First-principles data

wurtzite Al0.75Sc0.25N with 12.5% Be on the cation sublattice compensated by V_N on 4.17% of N sites, stress-free, one quasi-random Al30Sc12Be6N46 cell, single domain by GGA-PBEsol (remark: the same calculation in r2SCAN+rVV10 missed its lab check) -> piezoelectric charge constant d31 -8.8 pm/V, piezoelectric charge constant d15 -1.9 pm/V
formation of the [CoF3(OH)(H2O)2]⁻ anion by H⁺ release from aqueous [CoF3(H2O)3] by LC-ωPBE-D3(BJ)/SMD//B3LYP-D4 with no outer waters and a literature proton hydration energy (remark: the same calculation in ωB97M-V/SMD missed its lab check; the method's mean absolute error on like measurements is 4.1 log units; a species may have a lower form) -> −log₁₀ Ka (T = 25 °C) 8.0
beta-silicon nitride, N on the Si site (N(Si)), charge +1 by r²SCAN (remark: such values missed their lab check) -> initial-state N 1s core-level shift ΔEB with respect to the perfect crystal for the atom at 0.0 Å from the defect centre 9.17 eV, initial-state N 1s core-level binding energy shift relative to the pristine crystal, averaged over 3 atoms at 1.5 Å from the defect center (lower value of 2 inequivalent site types at that distance) 2.39 eV, N 1s BE shift vs. defect-free bulk in the initial-state approximation (single atom 1.5 Å from the defect centre, higher-valued of 2 environments at this distance) 2.45 eV, initial-state N 1s core-level shift ΔEB with respect to the perfect crystal for the atom at 3.1 Å from the defect centre 0.35 eV, initial-state N 1s core-level shift ΔEB with respect to the perfect crystal for the atom at 3.3 Å from the defect centre 0.46 eV, initial-state N 1s core-level shift ΔEB with respect to the perfect crystal for the atom at 3.4 Å from the defect centre 0.41 eV
low-density a-InGaZnO4 (ρ = 4.75 g/cm³), Zn atom (bonded to 3 O; 3.82 Å from the defect) at interstitial H (charge -1; as H on metal; nearest metals Ga at 1.6 Å, In at 2.2 Å, Zn at 3.5 Å, Zn at 3.8 Å and In at 4.0 Å) by r²SCAN (remark: such values missed their lab check; a learned potential made the glass; usually not the lowest form at this charge) -> ⁶⁷Zn quadrupolar coupling constant C_Q 51.3 MHz, quadrupolar asymmetry parameter ηQ 0.47
LuAu4 (I4/m), r2SCAN structure by r2SCAN + SOC -> ρλ along the a axis at constant λ 17.0 ×10⁻¹⁶ Ω m², ρλ along the c axis at constant λ 16.0 ×10⁻¹⁶ Ω m², ρ0λ from the directionally averaged conductivity in the constant-mean-free-path approximation 16.7 ×10⁻¹⁶ Ω m²
a-InGaO (In:Ga = 1:1), O atom (bonded to 1 In and 2 Ga; 3.22 Å from the defect) at an O vacancy holding one H (charge -1; as H on metal; the missing O was bonded to 2 In and 1 Ga; nearest metals In at 1.8 Å, In at 2.1 Å, Ga at 2.1 Å, In at 3.7 Å and Ga at 3.7 Å) by LAK on r2SCAN geometries (remark: such values missed their lab check; a learned potential made the glass; metals trap two of the electrons, and in HSE06 such forms are almost never as stable as charge +1) -> ¹⁷O QCC (C_Q) 4.66 MHz
gas-phase dissociative ionization e⁻ + SiMeBr3 → SiMeBr2 + Br⁺ + 2 e⁻ by ωB97M-V//ωB97X-D3(BJ) (remark: not checked against measurements) -> thermodynamic threshold (T = 0 K) 15.67 eV
nitrogen vacancy near the interface of (1-100)-oriented GaN with SiO2, 3.4 Å into the GaN from interface 2, at a site bonded to 4 Ga by HSE (remark: one site in one model; this method missed its lab check) -> effective correlation energy U (negative for negative-U behavior), charge state +2 -0.13 eV, effective correlation energy U (negative for negative-U behavior), charge state +1 2.45 eV, effective correlation energy U (negative for negative-U behavior), charge state 0 0.13 eV
an extra Li atom in organosilicate glass (SiCOH) with one methyl group to each Si, charge +1, mean over cells by r²SCAN (remark: not checked against measurements; the glass is a bond-switching model) -> effective migration barrier over 10 Å, measured from the lowest site 0.91 eV
phosphorus impurity at the CSL Σ9 (114)[1-10] symmetric tilt boundary in fcc iridium, one solute atom per 1.25 nm² by RPBE (remark: the same calculation in r2SCAN missed its lab check) -> segregation energy at the most stable site, relative to a substitutional site in bulk Ir (negative = favorable segregation) -2.04 eV
an isolated pair of neutral He atoms, lowest electronic state found, spin-unrestricted by scalar-relativistic ωB97M-V (remark: unlike r2SCAN's) -> 2M_S at R = 0.35 Å 2
diamond cubic silicon (Fd-3m), Ag-H pair (Ag(Si)–H(i)), charge -1, spin 1/2, about Cs symmetry, nucleus: Si with 4 Si at 2.35 to 2.36 Å, 3.8 Å from the atom with the most spin, mean of 2 alike, the lower in axial coupling's size of 2 such by r2SCAN on HSE06 geometries (remark: not fully relaxed; the isotropic part lacks core polarization) -> isotropic part of the ²⁹Si hyperfine tensor -14.2 MHz, b(²⁹Si) (A∥ = a + 2b) -2.09 MHz
wurtzite-type CoO(0001) surface with a bridging OH coverage of 5.7 nm⁻² (model of the native oxide of Co), bis(ethylcyclopentadienyl)ruthenium adsorbed on a full inhibitor layer of acetic acid (bound by AcOH + OH* → C2H3O2* + H2O; 5.7 per nm²), less one molecule per cell,, 1.40 nm² cell, gas at 10 Pa by transition-state theory on HSE06-D3(BJ)//r2SCAN+rVV10 (remark: not checked against measurements; with estimated vibrations) -> log10 θeq of the intact molecule at 250 °C, neglecting reactions -7.5
ionizing collision of an electron with a free CF3OH molecule producing CF2OH + F⁺ + 2e, parent molecule: trifluoromethanol by PBE0-D3(BJ)//ωB97X-D3(BJ) -> thermodynamic threshold (T = 0 K) 22.73 eV
Nb_W defect in a free-standing WSi2N4 monolayer by rev-vdW-DF2 -> charge state with the lowest formation energy at midgap EF -1 e
hydroxylated m-ZrO2(-111) with 4.5 bridging OH groups per nm², reaction O-H* + O-Zr(NMe2)3* → (O)2Zr(NMe2)2* + HNMe2 (later ligand exchange; following O-H* + Zr(NMe2)4 → O-Zr(NMe2)3* + HNMe2; the grafted Zr is bonded to two O of the surface), 1.33 nm² cell by transition-state theory on r2SCAN+rVV10 (remark: this method missed its lab check on barriers; the products lie above the transition state) -> log10[k(100 °C)/s⁻¹] -1.4, log10[k(200 °C)/s⁻¹] 1.7, log10[k(300 °C)/s⁻¹] 3.8, log10[k(400 °C)/s⁻¹] 5.2